First-principles data

## hydroxylated (101) face of α-cristobalite SiO2 with 4.9 OH nm⁻² present as single silanols, band of the bend of OH bonded to Si (mixed with the Si-O stretch of OH bonded to Si; motion of the slab's own bonds; one mode per cell) at the reacting site before the step O-H* + Hf(MeCp)2Me(OMe) → O-Hf(MeCp)2(OMe)* + CH4, cell area 1.6 nm²
rev-vdW-DF2 results
remark: not checked against measurements
infrared intensity (per cell, field normal to the surface): 11 km/mol

## β-Si3N4(0001) functionalized with NH2 at 6.0/nm² and NH at 6.0/nm², band of the symmetric C-H stretch of CH3 bonded to C (6 modes per cell) at the reacting site after the step N-H* + Mo(NtBu)2(NMe2)2 → N-Mo(NtBu)2(NMe2)* + HNMe2, cell area 1.5 nm²
rev-vdW-DF2 results
remark: not checked against measurements; the product may have lower forms
infrared intensity (per cell, field normal to the surface): 39 km/mol

## bare Si(001) slab with the (2×1) reconstruction, band of the rock of AsH2 bonded to Si (one mode per cell) at the reacting site after the step AsH3(g) → AsH2* + H* (at the two atoms of one dimer (bare Si and bare Ge)), cell area 2.4 nm²
r²SCAN+rVV10 results
remark: not checked against measurements; the product may have lower forms
infrared intensity (per cell, field normal to the surface): 2.0 km/mol